r²SCAN run on RuZn7 (space group No. 225) finished: lattice constant a = 7.607 Å, density = 8.429 g/cm³, mean distance to the nearest neighbour = 2.690 Å, shortest distance from Ru to its first shell of neighbours = 2.690 Å, longest distance from Ru to its first shell of neighbours = 2.690 Å